Calculated properties

C16 FeZr2, spin polarization neglected
functional: r²SCAN
density: 7.10 g/cm³
cohesive energy: 5.29 eV/atom
states at Fermi level: 0.792 per eV per atom

tetragonal AlCuI4 (I-4)
functional: r2SCAN+rVV10
density: 4.68 g/cm³
energy above competing phases: -24 meV/atom
cohesive energy: 2.86 eV/atom

tetragonal In2P4SnZn (I-42m)
functional: r2SCAN+rVV10
formation energy: -0.30 eV/atom

tetragonal BaNb2O6 (P4), H interstitial defect (H_i)
functional: the study of a defect (r2SCAN, against HSE06's band edges)
defect's formation energy in mid-gap, under the growth that favours it: -0.76 eV